When a surface Hf atom (bonded to 6 O, and to N of the adsorbate; 0.9 Å below the adsorbate-free surface's top heavy atom) beside the adsorbed product of the step SiH2(NEt2)2 → SiH2(NEt2)* + NEt2* on clean (-111) face of HfO$_{2}$ in the monoclinic phase (surface coverage 0.76 nm⁻²) is calculated with r2SCAN ΔSCF on r2SCAN+rVV10 geometries (remark: its lab check passed, but had no case like this; the product may have lower forms; less sure for a transition metal in a compound), the hafnium 4f7/2 core-electron binding energy shift (ΔCEBE) from the same level in the substrate is 0.31 eV, the Hf 4f7/2 core-level shift excluding final-state screening, relative to the same line of the substrate is 0.32 eV and the ΔBE_final(Hf 4f7/2) vs. substrate peak is -0.01 eV. We ran r2SCAN ΔSCF on r2SCAN+rVV10 geometries on an O atom (in C6H13O3V; bonded to C and V) of the adsorbed product of the step O-VO(OiPr)2* + H → O-VO(OiPr)(OCMe2)* + H2 (earlier: VO(OiPr)3 binds at O-H and loses OiPr as iPrOH) on α-cristobalite SiO$_{2}$(101) surface with 4.9 single silanol groups per nm² (surface coverage 0.61 nm⁻²) (remark: its lab check passed, but had no case like this; the product may have lower forms) and found that its O 1s core-level shift excluding final-state screening, relative to the same line of the substrate is 0.88 eV.